DFT results

amorphous indium-gallium oxide (1:5 In:Ga), Ga atom (bonded to 4 O at 1.81 to 1.90 Å), defect-free quenched configuration #2 by r2SCAN (remark: such values missed their lab check; a learned potential made the glass) => NQCC C_Q for Ga-71 10.9 MHz, asymmetry ηQ of the quadrupole coupling tensor 0.63
amorphous indium-gallium oxide (1:1 In:Ga), O atom (bonded to 3 Ga; 3.81 Å from the defect) at interstitial H (charge +1; as a hydroxyl; nearest metals In at 2.7 Å, Ga at 2.7 Å, In at 2.7 Å, Ga at 2.8 Å and In at 2.9 Å) by r2SCAN (remark: such values missed their lab check; a learned potential made the glass; includes a lasting rearrangement of the glass) => ¹⁷O quadrupole coupling constant (C_Q) 6.32 MHz, asymmetry ηQ of the quadrupole coupling tensor 0.29
near-interfacial V_O defect containing 2 added H atoms, a-Al2O3 on a-InGa3Zn2O8, z = 0.8 Å into amorphous InGa3Zn2O8, with z = 0 at interface 2 by HSE06 (remark: one site in one model; the passivant doesn't stay bonded at the defect) => integrated spin density in charge state +4 0.00 μB
the reaction Mo(N(CH3)2)* → Mo(CH3NCH2)* + H* on Si-terminated tetragonal MoSi2(112) by RPBE//rev-vdW-DF2 (remark: the barrier may be too low, as DFT didn't follow the whole path) => Ea from the adsorbed reactant 0.61 eV